Zn3STe2 (Cmc21, no. 36) by Stillinger-Weber (force field) => lowest zone-center optical phonon frequency (negative if imaginary) 75.15 cm^-1
WSi5C6 (P3m1) by hybrid DFT (HSE06) => lowest zone-center optical phonon frequency (negative if imaginary) 78.25 cm^-1
Pd5Sn7 (I4mm, no. 107) by PET-OMat-S (machine-learned potential) => lowest zone-center optical phonon frequency (negative if imaginary) 51.76 cm^-1
MgY3C (Pm-3m, no. 221), uniaxial strain ∥ [110]: +3%, transverse dimensions constant by SevenNet-0 (machine-learned potential) => lowest zone-center optical phonon frequency (negative if imaginary) 95.12 cm^-1
epsilon-bismuth oxide, biaxial ε∥ = +3%, (100) plane by DFT-PBEsol => lowest zone-center optical phonon frequency (negative if imaginary) 29.43 cm^-1, orientationally averaged electronic relative permittivity εr,∞ 5.821, polarization-averaged long-wavelength refractive index 2.413 [experiment: unstrained Bi2O3 (cubic): refractive index 2.42 (at 589 nm)]
WCoPt (Imm2, no. 44), ε_[010] = +1%, uniaxial by DFT (r2SCAN) => lowest zone-center optical phonon frequency (negative if imaginary) 118.4 cm^-1
Sc3Pb (Pm-3m, no. 221) by DFT (LDA) => lowest zone-center optical phonon frequency (negative if imaginary) 132.1 cm^-1
ordered In0.8Ga0.2As (Imm2, no. 44) by DFT (r2SCAN) => lowest zone-center optical phonon frequency (negative if imaginary) 47.62 cm^-1
ordered CdSn0.5Si0.5Bi2 (I-42m, no. 121) by MACE-MPA-0 (machine-learned potential) => lowest zone-center optical phonon frequency (negative if imaginary) 11.58 cm^-1
Hg4ZnSe2Te3 (R3m), -2% biaxial strain in the (11-20) plane by GAM => lowest zone-center optical phonon frequency (negative if imaginary) 15.40 cm^-1
VWN (P31m, no. 157) by DFT-PBEsol => lowest zone-center optical phonon frequency (negative if imaginary) 126.7 cm^-1, 300 K lattice-scattering resistivity in the basal plane 52.03 μΩ·cm, phonon-limited electrical resistivity ρc at 300 K 38.69 μΩ·cm, electron-phonon coupling strength λ 0.743, average distance an electron travels between collisions at 300 K 2.405 nm
MgSc2SnO6 (R3, no. 146), under 12 GPa by DFT (r2SCAN) => lowest zone-center optical phonon frequency (negative if imaginary) 207.3 cm^-1, orientationally averaged electronic relative permittivity εr,∞ 3.962, polarization-averaged long-wavelength refractive index 1.991, Δn (ne − no) -0.063